First-principles data

Compound & Space group & Case & Theory & Remark & Result \\
\hline
AlN & - & Si-Ti pair (Si$_\text{Al}$–Ti$_\text{Al}$), charge +1, spin 1/2, about C1 symmetry, nucleus: N with 3 Al at 1.87 to 1.88 Å and 1 Ti at 2.06 Å, 2.06 Å from the atom with the most spin & HSE06 & - & ¹⁴N isotropic hyperfine coupling constant -2.97 MHz; nitrogen-14 anisotropic hyperfine parameter (A∥ − a)/2 1.26 MHz; ¹⁴N nuclear quadrupole coupling constant 0.42 MHz; asymmetry parameter η 0.24; spin density integrated over the atom's Voronoi cell 0.026 electrons; l = 0 projected spin population in the atom's PAW sphere -0.001 electrons \\
the reaction RuCp2(g) + 45/4 O2(g) → Ru(s) + 10 CO2(g) + 5/2 H2(g) + 5/2 H2O(g) & - & - & rev-vdW-DF2 & this method missed its lab check, putting depositions too far uphill & ΔE$_{el}$ for the reaction -46.68 eV; reaction Gibbs energy at 200 °C with all gaseous species at partial pressures of 1 bar -48.23 eV; reaction Gibbs energy at 300 °C with all gaseous species at partial pressures of 1 bar -48.53 eV; reaction Gibbs energy at 400 °C with all gaseous species at partial pressures of 1 bar -48.85 eV \\
Ru diffusion along the Σ7 (321)[-111] symmetric tilt grain boundary in fcc Ir & - & - & r2SCAN & this method missed its lab check; not relaxed in its magnetic state & minimum activation energy over directions, referenced to bulk diffusion -1.49 eV; difference between grain-boundary and bulk activation energies plus segregation energy (lowest-barrier direction) -1.51 eV \\
amorphous In-Zn oxide (In:Zn = 1:3) & - & O atom (bonded to 1 In and 3 Zn; 3.81 Å from the defect) at an O vacancy holding two H (charge +2; as one H on metal and a hydroxyl; the missing O was bonded to 3 In and 1 Zn; nearest metals Zn at 1.7 Å, In at 2.0 Å, In at 2.6 Å, In at 3.0 Å and In at 3.6 Å) & HSE06 on r2SCAN geometries & such values missed their lab check; a learned potential made the glass; the sign means little, as η is near 1 & oxygen-17 quadrupolar coupling C_Q 1.68 MHz \\
interstitial-type H defect near the boundary of non-crystalline La$_2$O$_3$ on non-crystalline SiO$_2$ & - & 4.0 Å from interface 1 in a-La$_2$O$_3$, bonded to 1 O for q = +2 and to 2 La for q = -1 & HSE06 & one site in one model; its depth differs with its charge; this method missed its lab check; includes rebonding & offset ΔQ of the potential energy minima in the configuration coordinate diagram, +1/-1 10.3 amu^½ Å \\
gaseous ScPhCl2 & - & name: dichloro(phenyl)scandium & ωB97M-V without VV10//ωB97X-D3(BJ) & - & magnitude of the dipole moment 3.78 D \\
zinc-blende-type ZnO alloyed with Li and Ga at cation fractions of 16.7% and 16.7%, respectively & - & 0 GPa, Zn$_{32}$Li$_8$Ga$_8$O$_{48}$ quasirandom supercell, single configuration & PBEsol & not checked against measurements & unit-cell edge length a 4.510 angstrom \\
NbSi2 & P6222 & B migration by the interstitial mechanism, in the slowest direction, along [001] & r2SCAN+rVV10 + harmonic transition-state theory on rescaled r2SCAN geometries and vibrations & not checked against measurements & log10 of the diffusion coefficient in m²/s at 100 °C -39.6; log10 of the diffusion coefficient in m²/s at 400 °C -24.5; log10 of the diffusion coefficient in m²/s at 800 °C -17.6; apparent activation energy of the diffusion coefficient at 400 °C 2.50 eV; common logarithm of the diffusion frequency factor D₀ in m²/s at 400 °C -5.8 \\